| Crystal | Space group | Theory | Volume [Å³ per atom] |
|---|---|---|---|
| GaRb$_2$AgF$_6$ | P$\bar{3}$m1 | PET-MAD-S 1.6 (machine-learned potential) | 18.5 |